DFT results

Crystal, Space group, System, Method, Remark, Result
monoclinic AsS₂, P2₁, "(111̄) surface plane, S termination above AsS and 2 S, from the bulk band edges", r2SCAN+rVV10, -, IP 5.76 eV
orthorhombic lanthanum cobalt germanide LaCoGe₂, Cmcm, "(001) surface plane, LaCoGe₂ termination above LaCoGe₂", r²SCAN, -, magnetization integrated within the sphere around each topmost Co atom 1.86 μ_B
C-type scandia, -, Zr–Si defect pair (Zr_{Sc}–Si_{Sc}), PBE0, -, "binding energy E_b ((Si_{Sc}–Zr_{Sc})²⁺ from Si_{Sc}⁺ + Zr_{Sc}⁺, isolated defects minus complex) -0.20 eV; binding energy E_b ((Si_{Sc}–Zr_{Sc})⁺ from Si_{Sc}⁺ + Zr_{Sc}⁰, isolated defects minus complex) 0.28 eV; binding energy E_b ((Si_{Sc}–Zr_{Sc})⁰ from Si_{Sc}⁻ + Zr_{Sc}⁺, isolated defects minus complex) 0.44 eV; binding energy E_b ((Si_{Sc}–Zr_{Sc})⁻ from Si_{Sc}⁻ + Zr_{Sc}⁰, isolated defects minus complex) 0.34 eV; binding energy E_b ((Si_{Sc}–Zr_{Sc})²⁻ from Si_{Sc}⁻ + Zr_{Sc}⁻, isolated defects minus complex) 0.10 eV"
orthorhombic Ba₃S₅Si, Pnma, "V_{Ba} migration, ion charge: 2, path: the easiest", r2SCAN+rVV10 on a learned potential's paths, -, diffusion barrier 1.22 eV
tetragonal niobium silicide Nb₃Si₂, P4/mbm, "(201) surface plane, Si termination above Nb", r²SCAN, -, perpendicular relaxation of the outermost silicon atoms away from the slab's central plane 0.07 angstrom
GaAs (gallium arsenide), -, vacancy–Be defect pair (V_{Ga}–Be_{Ga}), HSE06, Be_Ga–v_Ga can rearrange into a lower defect; v_Ga can rearrange into a lower defect, "binding energy E_b ((Be_{Ga}–V_{Ga})⁻ from Be_{Ga}⁻ + V_{Ga}⁰, isolated defects minus complex) -0.02 eV; binding energy E_b ((Be_{Ga}–V_{Ga})²⁻ from Be_{Ga}⁻ + V_{Ga}⁻, isolated defects minus complex) -0.18 eV; binding energy E_b ((Be_{Ga}–V_{Ga})³⁻ from Be_{Ga}⁻ + V_{Ga}²⁻, isolated defects minus complex) -0.37 eV; binding energy E_b ((Be_{Ga}–V_{Ga})⁴⁻ from Be_{Ga}⁻ + V_{Ga}³⁻, isolated defects minus complex) -0.92 eV"
BiTiAsO5, P-1, -, r2SCAN+rVV10, -, calculated smallest direct gap 2.75 eV; calculated energy gap including spin-orbit interaction 2.45 eV
hexagonal intermetallic Sc₃AuGa₅, P6̄2m, "(101̄0) surface plane, ScAuGa termination above Ga and, on the other side, Ga termination above Ga and Sc", r²SCAN, -, average surface formation energy 1.29 J m-2; mean tensile surface stress τ (in-plane average) 1.7 N/m
tetragonal terbium gold silicide TbAu₂Si₂, I4/mmm, "(101) surface plane, Au termination above Si and, on the other side, Tb termination above Au", r²SCAN, -, average surface formation energy 1.18 J m-2; mean tensile surface stress τ (in-plane average) 1.3 N/m
monoclinic AsCd₂Na₃O₆, C2/m, "Nd substituting for Na (Nd_{Na}), on the 4g position, fractional coordinates 0, 0.34, 0", r2SCAN with HSE06 band edges, -, unpaired electron count excluding 4f shells at charge +2 0.00; unpaired electron count excluding 4f shells at charge +1 1; unpaired electron count excluding 4f shells at charge 0 0.00
zinc-blende SiGe, F-43m, "C on Si's site next to a vacancy of Si, an ordered alloy", r²SCAN, C_Si–v_Si(+2) can rearrange into a lower defect; C_Si–v_Si can rearrange into a lower defect; at or just beyond a band edge in HSE06, E(2+/+) - E_VBM -0.27 eV
rhombohedral BiScO₃ (bismuth scandate), R3c, "(112̄0) surface plane, O termination above O and O", r²SCAN, -, occupied surface-state energy referenced to the valence band top 0.48 eV; depth of empty surface states below the conduction band minimum 0.18 eV; directionally averaged tensile surface stress 1.0 N/m
trigonal barium calcium iron oxide BaCaFe₄O₈, P3̄1m, "(0001) surface plane, half a plane of Ca termination above 3 O", r2SCAN+U, -, perpendicular relaxation of the outermost calcium atoms away from the slab's central plane -0.30 angstrom
Y2Mo3O12, P-421m, "Mo on Y's site, in the growth that favours it most", r2SCAN with HSE06 band edges, -, energy of formation for net charge +3 with the electron chemical potential at the VBM -4.60 eV; energy of formation for net charge +2 with the electron chemical potential at the VBM -3.38 eV; energy of formation for net charge +1 with the electron chemical potential at the VBM -1.39 eV; energy of formation for net charge 0 with the electron chemical potential at the VBM 2.36 eV; energy of formation for net charge -1 with the electron chemical potential at the VBM 7.16 eV
Pb2Ti3O8, C2/m, "Cr on Ti's site, site 4h at 0 0.26 0.5", r2SCAN+rVV10 with HSE06 band edges, -, unpaired electron number in the q = +2 state 0.00; unpaired electron number in the q = +1 state 1; unpaired electron number in the q = 0 state 2; unpaired electron number in the q = -1 state 3
monoclinic potassium copper telluride KCu₃Te₂, C2/m, "Cu vacancy (V_{Cu}), on the 4i (0.09, 0, 0.41) site", HSE06, -, E(0/−) - E_VBM 0.03 eV; E_CBM - E(0/−) 1.33 eV